{"formula": "Ti2As", "case": "(001) film, about 14 Å thick, with V for the outermost Ti", "xc": "LDA", "DOS within ~0.2 eV of EF [states/eV per atom]": 0.842}
{"formula": "Cd5ZnO6", "sg": "No. 12", "xc": "HSE06", "calculated smallest direct gap [eV]": 1.078}
{"formula": "ordered Zr2.5Ti0.5Zn2", "sg": "No. 123", "case": "neutral missing zinc atom (site 1 of 2), 40-atom cell, from the pure elements", "xc": "r²SCAN+SOC", "remark": "doubtful: it includes the strain energy of another functional's geometry", "E_form [eV]": 1.8}
{"formula": "CoRhTe2Br2", "sg": "Pm", "xc": "rVV10", "directional harmonic mean hole mass ⟨1/mh*⟩⁻¹ [m_e]": 1.249, "Voigt–Reuss–Hill shear modulus [GPa]": 15.97, "isotropic Young's modulus in the Voigt–Reuss–Hill (VRH) scheme [GPa]": 41.67, "formation energy referenced to the R3m phases of CoTeBr and RhTeBr [meV atom⁻¹]": 6.363, "Poisson's ratio (Voigt–Reuss–Hill average)": 0.305}
{"formula": "Ca7Mg2N6", "sg": "No. 12", "case": "substitutional oxygen on the nitrogen site (5-fold site), 1 in 12", "xc": "r²SCAN+D4", "net spin magnetisation per cell [μB]": 1, "highest spin moment of any atom [μB]": 0.043}
{"formula": "Pd2AuBi4", "sg": "No. 166", "xc": "MACE-MPA-0 (machine-learned potential)", "second-order elastic constant C44 [GPa]": 21.04, "Poisson's ratio (Voigt–Reuss–Hill average)": 0.383, "aggregate compressional wave velocity VP [km s⁻¹]": 2.676, "vt (polycrystal) [km s⁻¹]": 1.165, "θD from the mean sound velocity [K]": 132.7}
{"formula": "VSnS4", "sg": "No. 13", "case": "neutral antisite sulfur on the tin sublattice, 24-atom cell", "xc": "PBEsol+DMFT", "maximum long-time d-shell magnetic moment in the paramagnetic phase [μB]": 1.365, "instantaneous d-shell moment (maximum over sites) [μB]": 2.104}
{"formula": "Pd2Ni2GeSi", "sg": "No. 99", "case": "neutral missing palladium atom (next to 4 Ge, 4 Ni, 4 Pd and 1 Si), 24-atom cell, from the pure elements", "xc": "PET-MAD-S 1.6 (machine-learned potential)", "E_form [eV]": 1.6}
{"formula": "Hf2Ta2C3N", "sg": "No. 47", "case": "neutral antisite nitrogen on the carbon sublattice (next to 2 Hf and 4 Ta), 32-atom cell", "xc": "MS1", "DOS within ~0.4 eV of EF [states/eV per atom]": 0.244}
{"formula": "Sr2BiSbO2S3", "sg": "No. 8", "xc": "SOGGA11", "calculated bandgap energy [eV]": 1.2}
{"formula": "LuHCl", "case": "neutral missing chlorine atom in a sheet, 24-atom cell", "xc": "r²SCAN+SOC", "remark": "doubtful", "E_vac − EF [eV]": 3.8}
{"formula": "CsTe2O6", "sg": "No. 227", "case": "neutral missing cesium atom, 36-atom cell, from the pure elements", "xc": "PBEsol+D3(BJ)", "remark": "doubtful: it includes the strain energy of another functional's geometry", "E_form [eV]": 4.5}
{"formula": "Li2ScMnS4", "sg": "No. 10", "case": "neutral copper in an interstitial position, 32-atom cell", "xc": "r2SCAN", "max. displacement of host atoms [Å]": 0.463}
{"formula": "Y2Pt6Si", "sg": "C2/m", "xc": "PBEsol", "atomic volume [Å³ per atom]": 17}
{"formula": "BaV3O8", "sg": "No. 11", "case": "substitutional potassium on the barium site, 1 in 4", "xc": "r2SCAN", "calculated largest spacing between adjacent energy levels near the Fermi level [eV]": 1.517, "calculated energy separation between the highest filled and lowest empty states [eV]": 0.000}
{"formula": "BaRu2O6", "sg": "No. 162", "case": "substitutional chlorine on the oxygen site, 16.7% Cl", "xc": "r2SCAN", "remark": "doubtful: the average over energy may be far from the value at the Fermi level itself, and can even change the other way", "DOS within ~0.4 eV of EF [states/eV per atom]": 0.537}